## θ-CuAl2 grain boundary (asymmetric, 31°, planes (-5 -3 4)/(-3 2 1))
r²SCAN + Landauer transport results
remark: this method missed its lab check on pure metals' clean boundaries
RA product: 0.999 fΩ m²
electron reflection coefficient R (mean), (-5 -3 4) side incidence: 49.4 %
electron reflection coefficient R (mean), (-3 2 1) side incidence: 47.8 %
area-normalised Landauer conductance, G/A: 0.4866 ×10¹⁵ S/m²

## the bcc Mo(110) / 4 atomic planes of bcc Ta(110) / CsCl-type NiAl(110) junction, listed from the bottom up, matched at 6:6:4 surface cells, strained by up to 2.4%, each crystal's close-packed rows turned from the last one's by 0° then 16°
PBEsol + Landauer transport results
remark: the same calculation in r2SCAN missed its lab check on sharp joins of pure metals; an idealized interface; a layer is distorted or partly rebuilt
RA product: 2.34 fΩ m²
average electron reflection coefficient, incident from the bottom Mo: 73.4 %
average reflection probability of electrons arriving from the overlying NiAl: 70.9 %
area-normalised Landauer conductance, G/A: 0.3084 ×10¹⁵ S/m²

## (30-34)[1-210] symmetrical tilt boundary in hexagonal close-packed titanium
PBEsol + Landauer transport results
remark: the same calculation in r2SCAN missed its lab check; its magnetic state is unsure
RA product: 2.47 fΩ m²
1 − T̄ (T̄ = mean electron transmission probability): 61.7 %
area-normalised Landauer conductance, G/A: 0.2501 ×10¹⁵ S/m²

## Σ19 (331)[1-10] symmetric tilt grain boundary in CsCl-type IrAl
PBEsol + Landauer transport results
remark: the same calculation in r2SCAN missed its lab check on pure metals' clean boundaries; may not be converged
RA product: 7.53 fΩ m²
1 − T̄ (T̄ = mean electron transmission probability): 71.0 %
area-normalised Landauer conductance, G/A: 0.09434 ×10¹⁵ S/m²

## Σ33 (441)[1-10] symmetric tilt grain boundary in bcc Mo
PBEsol + Landauer transport results
remark: the same calculation in r2SCAN missed its lab check
RA product: 0.790 fΩ m²
1 − T̄ (T̄ = mean electron transmission probability): 49.0 %
area-normalised Landauer conductance, G/A: 0.6203 ×10¹⁵ S/m²

## Σ3 (111)[1-10] symmetric tilt grain boundary (coherent twin) in fcc Ir
PBEsol+SOC + Landauer transport results
remark: the same calculation in r2SCAN missed its lab check
RA product: 0.139 fΩ m²
1 − T̄ (T̄ = mean electron transmission probability): 20.1 %
area-normalised Landauer conductance, G/A: 1.450 ×10¹⁵ S/m²

## fcc iridium (111) junction with a 4-atomic-plane hcp rhenium (0001) liner, stack read upward, imposed strain up to 1%, close-packed rows along a common direction, upper lead aligned with the lower
PBEsol+SOC + Landauer transport results
remark: the same calculation in r2SCAN missed its lab check on sharp joins of pure metals; an idealized interface
RA product: 1.27 fΩ m²
1 − T̄ (T̄ = mean electron transmission probability): 69.5 %
area-normalised Landauer conductance, G/A: 0.5486 ×10¹⁵ S/m²

## the hcp Ti(0001) / bcc Mo(110) junction, mean of 3 small samples, listed from the bottom up, matched at 14:15 surface cells, strained by up to 0.7%, close-packed rows parallel, with about 25% of the atoms exchanged at random between the two interfacial planes
r²SCAN + Landauer transport results
remark: this method missed its lab check on sharp joins of pure metals; the mixing is imposed, and needn't be stable; may not be converged
RA product: 2.30 fΩ m²

## fcc Cu(001) / bcc W(001) junction, bottom-to-top order, 8:5 surface-cell match, maximum strain 0.5%, 18° twist between close-packed rows of successive crystals
LAK + Landauer transport results
remark: the same calculation in r2SCAN missed its lab check; an idealized interface
RA product: 1.52 fΩ m²
average electron reflection coefficient, incident from the bottom Cu: 65.5 %
R̄ (incident from top W): 50.8 %
area-normalised Landauer conductance, G/A: 0.3835 ×10¹⁵ S/m²

## two CsCl-type NiAl(110) electrodes joined by 12.1 Cl atoms per nm², listed in order from bottom to top, close-packed rows aligned in plane
PBEsol + Landauer transport results
remark: the same calculation in r2SCAN missed its lab check on sharp joins of pure metals; an idealized interface; a lower structure may exist
RA product: 53.7 fΩ m²
1 − T̄ (T̄ = mean electron transmission probability): 98.2 %
area-normalised Landauer conductance, G/A: 0.01830 ×10¹⁵ S/m²

## the Σ33 (554)[1-10] symmetric tilt grain boundary in fcc Cu
PBEsol + Landauer transport results
remark: the same calculation in r2SCAN missed its lab check
RA product: 0.114 fΩ m²
1 − T̄ (T̄ = mean electron transmission probability): 11.3 %
area-normalised Landauer conductance, G/A: 0.9893 ×10¹⁵ S/m²

## N-terminated rock-salt TiN(111) / C54 TiSi2(001) junction, stack given bottom-up, 7 surface cells matched to 3, strains of up to 2.3%, close-packed rows twisted 18° from one crystal to the next, shortest axis a, longest axis c
PBEsol + Landauer transport results
remark: the same calculation in r2SCAN missed its lab check on sharp joins of pure metals; an idealized interface; a lower structure may exist
RA product: 2.49 fΩ m²
average reflection probability for electrons incident from the lower TiN: 80.0 %
average reflection probability of electrons arriving from the overlying TiSi2: 51.7 %
area-normalised Landauer conductance, G/A: 0.2648 ×10¹⁵ S/m²

## junction of two B20-phase CoSi(001) electrodes separated by a layer of O with an areal density of 2.6 atoms nm⁻², listed in order from bottom to top, close-packed rows aligned in plane
PBEsol + Landauer transport results
remark: the same calculation in r2SCAN missed its lab check on sharp joins of pure metals; an idealized interface; may not be converged; sensitive to the cell, as the crystal has few channels; its magnetic state is unsure
RA product: 19.8 fΩ m²
1 − T̄ (T̄ = mean electron transmission probability): 59.8 %
area-normalised Landauer conductance, G/A: 0.03012 ×10¹⁵ S/m²

## Al-rich antiphase boundary on (1 1 1) with displacement vector 1/2[1 0 0] in fluorite AuAl2
PBEsol+SOC + Landauer transport results
remark: the same calculation in r2SCAN missed its lab check on pure metals' clean boundaries
RA product: 0.833 fΩ m²
1 − T̄ (T̄ = mean electron transmission probability): 37.0 %
area-normalised Landauer conductance, G/A: 0.4436 ×10¹⁵ S/m²

## [010]-tilt symmetric (104) grain boundary in WSi2 (C11b structure)
PBEsol+SOC + Landauer transport results
remark: the same calculation in r2SCAN missed its lab check on pure metals' clean boundaries; sensitive to the cell, as the crystal has few channels; may not be converged
RA product: 9.56 fΩ m²
1 − T̄ (T̄ = mean electron transmission probability): 61.3 %
area-normalised Landauer conductance, G/A: 0.06413 ×10¹⁵ S/m²

## N-terminated rock-salt TiN(111) / MnP-type NiSi(010) junction, bottom-to-top order, 15:4 surface-cell match, maximum strain 3%, 6° twist between close-packed rows of successive crystals
PBEsol + Landauer transport results
remark: the same calculation in r2SCAN missed its lab check on sharp joins of pure metals; an idealized interface
RA product: 2.60 fΩ m²
average reflection probability for electrons incident from the lower TiN: 80.1 %
average reflection probability of electrons arriving from the overlying NiSi: 55.6 %
area-normalised Landauer conductance, G/A: 0.2604 ×10¹⁵ S/m²